Simulation summary

[PBEsol ΔSCF on r2SCAN+rVV10 geometries] pristine p(2×2)-reconstructed Si(100) with buckled dimers, S atom (bonded to O and 2 Cl) of intact adsorbed SOCl2, adsorbed at a surface density of 0.85 × 10¹⁴ per cm² (remark: not checked against measurements; at best metastable, as a reacted form is lower; a bond of the surface opens; less sure, as electrons probably drifted into a level that the hole pulls down): S 2p3/2 BE relative to that of S coordinated to O and 2 Cl in SOCl2 vapor = -5.84 eV
[RPBE ΔSCF on r2SCAN+rVV10 geometries] bare TiN(100), S atom (in F2S, which has no bond to the surface; bonded to 2 F) of reacted SF6 (split into F2S (with no bond to the surface) and 4 × F (on Ti)), coverage 0.86 per nm² (remark: not checked against measurements; other products may be lower; a charge-transfer final state, so the main line may lie higher): XPS chemical shift of S 2p3/2 vs. S bonded to 6 F in SF6(g) (adsorbate-free surface work function added) = -12.26 eV
[RPBE ΔSCF on r2SCAN+rVV10 geometries] clean Ir(111), S atom (in F3S; bonded to 3 F, and to Ir of the surface) of reacted SF6 (split into F3S (on Ir) and 3 × F (on Ir)), adsorbed at a surface density of 0.98 × 10¹⁴ per cm² (remark: not checked against measurements; other products may be lower): XPS chemical shift of S 2p3/2 vs. S bonded to 6 F in SF6(g) (adsorbate-free surface work function added) = -6.35 eV
[r2SCAN ΔSCF on r2SCAN+rVV10 geometries] clean Ru(0001), S atom (bonded to H and C, and to 2 Ru of the surface) of intact adsorbed EtSH, adsorbed at a surface density of 0.99 × 10¹⁴ per cm² (remark: not checked against measurements; at best metastable, as a reacted form is lower): core-level S 2p3/2 binding-energy shift (relative to S bonded to H and C in gaseous EtSH, after adding the adsorbate-free surface's work function) = -0.06 eV, initial-state part of the S 2p3/2 shift (relative to S bonded to H and C in gaseous EtSH, after adding the adsorbate-free surface's work function) = 3.32 eV, final-state (screening) part of the S 2p3/2 shift (relative to S bonded to H and C in gaseous EtSH, after adding the adsorbate-free surface's work function) = -3.38 eV
[r2SCAN ΔSCF on r2SCAN+rVV10 geometries] Si0.5Ge0.5(100)-(2×1) with the dangling bond of every dimer atom saturated by one H, S atom (in F4S, which has no bond to the surface; bonded to 4 F) of reacted SF6 (split into F4S (with no bond to the surface) and 2 × F (on Si)), adsorbed at a surface density of 0.82 × 10¹⁴ per cm² (remark: not checked against measurements; one random arrangement of the alloy; other products may be lower; less sure, as electrons probably drifted into a level that the hole pulls down; a charge-transfer final state, so the main line may lie higher): S 2p3/2 core-level shift with respect to S bound to 6 F atoms in gaseous SF6 = -6.26 eV, final-state relaxation contribution to the S 2p3/2 chemical shift from sulfur bonded to 6 fluorine atoms in the free SF6 molecule = -2.94 eV
[RPBE ΔSCF on r2SCAN+rVV10 geometries] clean Mo(110), S atom (in CH3S; bonded to C, and to 3 Mo of the surface) of reacted MeSH (split into CH3S (on Mo) and H (on Mo)), adsorbed at a surface density of 0.89 × 10¹⁴ per cm² (remark: not checked against measurements; other products may be lower): core-level S 2p3/2 binding-energy shift (relative to S bonded to H and C in gaseous MeSH, after adding the adsorbate-free surface's work function) = -2.13 eV
[r2SCAN ΔSCF on r2SCAN+rVV10 geometries] pristine (001) facet of m-HfO2, S atom (bonded to H and C, and to Hf of the surface; donating an H bond to O) of intact adsorbed EtSH, adsorbed at a surface density of 0.95 × 10¹⁴ per cm² (remark: not checked against measurements; the surface is metastable, as it has a lower form; at best metastable, as a reacted form is lower): S 2p3/2 core-level shift relative to S bonded to H and C in gas-phase ethanethiol = -0.06 eV, initial-state part of the S 2p3/2 shift (relative to S bonded to H and C in gaseous EtSH) = 1.67 eV, final-state (screening) part of the S 2p3/2 shift (relative to S bonded to H and C in gaseous EtSH) = -1.73 eV
[r2SCAN ΔSCF on r2SCAN+rVV10 geometries] bare C54-TiSi2(001), S atom (bonded to H and C, and to Ti of the surface) of intact adsorbed EtSH, coverage 0.64 per nm² (remark: not checked against measurements; the thin slab distorts; the surface is metastable, as it has a lower form): core-level S 2p3/2 binding-energy shift (relative to S bonded to H and C in gaseous EtSH, after adding the adsorbate-free surface's work function) = -1.46 eV, initial-state part of the S 2p3/2 shift (relative to S bonded to H and C in gaseous EtSH, after adding the adsorbate-free surface's work function) = 1.40 eV, final-state (screening) part of the S 2p3/2 shift (relative to S bonded to H and C in gaseous EtSH, after adding the adsorbate-free surface's work function) = -2.86 eV
[RPBE ΔSCF on r2SCAN+rVV10 geometries] clean W(110), S atom (bonded to H and C, and to 2 W of the surface) of intact adsorbed MeSH, adsorbed at a surface density of 0.88 × 10¹⁴ per cm² (remark: not checked against measurements; at best metastable, as a reacted form is lower): core-level S 2p3/2 binding-energy shift (relative to S bonded to H and C in gaseous MeSH, after adding the adsorbate-free surface's work function) = -0.58 eV
[PBEsol ΔSCF on r2SCAN+rVV10 geometries] pristine NiSi(010) in the Pnma setting with b as the smallest lattice parameter, S atom (in F3S; bonded to 3 F, and to Ni of the surface) of reacted SF6 (split into F3S (on Ni) and 3 × F (on Si)), adsorbed at a surface density of 0.89 × 10¹⁴ per cm² (remark: not checked against measurements; the thin slab distorts; the surface is metastable, as it has a lower form; other products may be lower): XPS chemical shift of S 2p3/2 vs. S bonded to 6 F in SF6(g) (adsorbate-free surface work function added) = -7.49 eV
[PBEsol ΔSCF on r2SCAN+rVV10 geometries] adsorbate-free (111) surface of CoSi2 with Si/Co/Si as its top three atomic layers, S atom (bonded to H and C, and to Co of the surface) of intact adsorbed MeSH, adsorbed at a surface density of 0.91 × 10¹⁴ per cm² (remark: not checked against measurements): core-level S 2p3/2 binding-energy shift (relative to S bonded to H and C in gaseous MeSH, after adding the adsorbate-free surface's work function) = -0.62 eV
[PBEsol ΔSCF on r2SCAN+rVV10 geometries] clean Cu(111), S atom (in F3S, which has no bond to the surface; bonded to 3 F) of reacted SF6 (split into F3S (with no bond to the surface) and 3 × F (on Cu)), adsorbed at a surface density of 1.14 × 10¹⁴ per cm² (remark: not checked against measurements; other products may be lower; a charge-transfer final state, so the main line may lie higher): XPS chemical shift of S 2p3/2 vs. S bonded to 6 F in SF6(g) (adsorbate-free surface work function added) = -6.25 eV
[PBEsol ΔSCF on r2SCAN+rVV10 geometries] bare NiAl(110) surface, S atom (bonded to H and C, and to Ni of the surface) of intact adsorbed MeSH, adsorbed at a surface density of 1.08 × 10¹⁴ per cm² (remark: not checked against measurements): core-level S 2p3/2 binding-energy shift (relative to S bonded to H and C in gaseous MeSH, after adding the adsorbate-free surface's work function) = -0.94 eV
[r2SCAN ΔSCF on r2SCAN+rVV10 geometries] hydroxyl-terminated MgO(111) with 13.1 bridging OH groups per square nanometer, S atom (in CH3O3S; bonded to 3 O and C) of the adsorbed product of the step OH* + MeSO3H → O3SMe* + H2O, adsorbed at a surface density of 1.09 × 10¹⁴ per cm² (remark: not checked against measurements; the product may have lower forms): S 2p3/2 BE shift relative to S coordinated to 3 O and one C in methanesulfonic acid (MSA) vapor = -3.18 eV, initial-state part of the S 2p3/2 shift (relative to S bonded to 3 O and C in gaseous MeSO3H) = -1.99 eV, final-state (screening) part of the S 2p3/2 shift (relative to S bonded to 3 O and C in gaseous MeSO3H) = -1.19 eV
[PBEsol ΔSCF on r2SCAN+rVV10 geometries] bare RuAl(110) surface, S atom (in C4H4S; bonded to C, and to 2 Ru and Al of the surface) of reacted thiophene (rearranged), adsorbed at a surface density of 1.00 × 10¹⁴ per cm² (remark: not checked against measurements; other products may be lower): core-level S 2p3/2 binding-energy shift (relative to S bonded to 2 C in gaseous thiophene, after adding the adsorbate-free surface's work function) = -2.52 eV
[r2SCAN ΔSCF on r2SCAN+rVV10 geometries] clean Co(0001), S atom (in CH3O2S; bonded to 2 O and C, and to Co of the surface) of reacted MeSO3H (split into CH3O2S (on Co) and OH (on Co)), adsorbed at a surface density of 1.19 × 10¹⁴ per cm² (remark: not checked against measurements; other products may be lower): core-level S 2p3/2 binding-energy shift (relative to S bonded to 3 O and C in gaseous MeSO3H, after adding the adsorbate-free surface's work function) = -3.72 eV, initial-state part of the S 2p3/2 shift (relative to S bonded to 3 O and C in gaseous MeSO3H, after adding the adsorbate-free surface's work function) = -0.47 eV, final-state (screening) part of the S 2p3/2 shift (relative to S bonded to 3 O and C in gaseous MeSO3H, after adding the adsorbate-free surface's work function) = -3.25 eV